Calculated properties

Calculations on C5FeSe5 (C2/c) (biaxially strained by +1% in the (100) plane) with r2SCAN+rVV10 yield a volume of 24.8 Å³ per atom.
With rev-vdW-DF2, we obtain for C2Cl4N3P (Cmcm) a volume of 19.2 Å³ per atom.
Calculations on BaCa2FO4Sc (I4/mcm) with r²SCAN yield a volume of 14.5 Å³ per atom.
With r²SCAN, we obtain for Cd2SeTe (P-4m2) (+3% [100] uniaxial strain) a volume of 32.2 Å³ per atom.